First-principles data

[HSE06+D3] BiCuOSe [P4/nmm]: elastic constant C33 = 118 GPa, elastic constant C44 = 49.2 GPa, elastic constant C66 = 58.7 GPa